Q: What does PET-OMAD-S+D3(BJ) (machine-learned potential) give for BSe (space group R-3m)?
A: The volume is 15.1 Å³ per atom.

Q: What does DFT-HSE06 give for the neutral point defect V_Co in Mg2RuCoSb2 (space group C2/c) (24-atom cell) (remark: doubtful: the cells may be in different spin or electronic states, so their differences needn't come from the stated change)?
A: The net μ_spin per cell is 3.642 μB and the largest local spin magnetic moment μ_spin is 1.666 μB.

Q: What does DD-r²SCANH give for Ba2SrV2O8 (space group R-3m)?
A: The calculated band gap E_g is 6.60 eV.

Task: estimate the DFT-r2SCAN result for CoCu3(010) surface (space group C2/m) (4.9 Å film).
Answer: average distance from each atom to its closest neighbor 2.421 Å, film thickness (nucleus to nucleus) 3.629 Å and min. internuclear distance 2.347 Å

Task: estimate the DFT-r2SCAN result for a 2D form of Ga2Te5.
Answer: E_vac − E_CBM 4.04 eV

Q: What does DFT-PBEsol give for Hf2Ni2AlAs (space group I-42d)?
A: The C33 is 252.3 GPa, the C44 is 81.45 GPa, the highest zone-center phonon frequency of the computed cell is 337.1 1/cm, the Poisson's ratio (Hill) is 0.264, the longitudinal sound speed in the polycrystalline material is 5.147 km s⁻¹ and the S-wave velocity of the polycrystalline material is 2.913 km s⁻¹.

Task: estimate the PBEsol+DMFT result for VW3N4 (space group Pmm2).
Answer: largest long-lived d-shell local moment in the paramagnetic state 0.240 μB and maximum equal-time d-shell moment 1.759 μB

Task: estimate the r²SCAN+D3(BJ)-ATM result for a 2D form of InGa5Se5S (space group Cm) (1 layer) (remark: doubtful).
Answer: valence band maximum below the vacuum level 6.04 eV

Q: What does rev-vdW-DF2 give for a 2D form of In2S3 (space group Pbam) (2 layers)?
A: The valence band maximum below the vacuum level is 6.43 eV.

Q: What does r²SCAN+SOC give for the point defect N_Se in Ni3In2Se2 (space group R-3m) (1 in 8)?
A: The substitutional energy is 1.54 eV.

Task: estimate the PET-OMAD-S (machine-learned potential) result for In2AlAs3 (space group C2221).
Answer: lowest optical phonon frequency at Γ (imaginary shown as negative) 45.04 1/cm

Q: What does DFT-HSE06 give for PtTe5(100) surface (space group P2/m) (15.3 Å film) (remark: doubtful: it includes the strain energy of another functional's geometry)?
A: The γ_surf is 0.25 J/m².

Q: What does DFT-r2SCAN give for YCuIn5 (space group P4/mmm)?
A: The lattice constant a is 4.676 Å and the c lattice constant is 7.410 Å.

Q: What does DFT-r2SCAN give for La10N2O4Se7S (space group Cm) (remark: doubtful)?
A: The effective mass of electrons is 1.43 m0.

Q: What does r²SCAN+D3(BJ)-ATM+SOC give for the point defect Zn_Al (site 3 of 5) in InGa2Al5P8 (space group Pm) (1 in 10)?
A: The substitutional energy is 1.65 eV.

Task: estimate the HSE12 result for RuRh4Al5(110) surface (space group P4/mmm) (6.3 Å film).
Answer: calculated band gap E_g 0.00 eV

Q: What does HISS give for V3PN(110) surface (space group Cmcm) (11.7 Å film)?
A: The work function Φ is 3.80 eV.

Q: What does r²SCAN+SOC give for the neutral point defect V_Te (site 2 of 2) in Ge3SSeTe (space group P1) (36-atom cell, from the pure elements) (remark: doubtful: it includes the strain energy of another functional's geometry)?
A: The defect formation enthalpy ΔH_f is 1.29 eV.

Task: estimate the DFT-PBEsol result for Sn2Si3GeSe12 (space group P1).
Answer: orientationally averaged effective hole mass (harmonic average) 0.736 m0 and mixing enthalpy with respect to C2/c SnGe2Se6 and C2/c SnSi2Se6 -0.373 meV/atom

Task: estimate the DFT-r2SCAN result for the point defect P_O in Sr2FeTaO6 (space group Fm-3m) (1 in 24) (remark: not the ground state).
Answer: mean distance between the dopant and its 2 nearest neighbours 2.247 Å and atomic volume change ΔΩ/Ω_0 3.643 %

Q: What does DFT-r2SCAN give for a (010) film of La5FeAg2 (about 12 Å thick (on the ordered crystal's own axes))?
A: The density of electronic states g(E) within roughly 0.2 eV on either side of the Fermi level is 0.899 states/eV per atom.

Q: What does sX-LDA give for Ga3AlP3Sb(11-20) surface (space group R3m) (7.9 Å film) (remark: doubtful: it includes the strain energy of another functional's geometry)?
A: The γ_surf is 0.78 J/m².

Q: What does DFT-r2SCAN give for Fe2CoPt3 (space group Cmmm)?
A: The E_form is -0.29 eV/atom.

Q: What does DFT (LDA) give for P substituting for O (site 10 of 10) in BaTa6O16 (space group Amm2) (6.25% P)?
A: The net μ_spin per cell is 0.999 μB and the largest local spin magnetic moment μ_spin is 0.313 μB.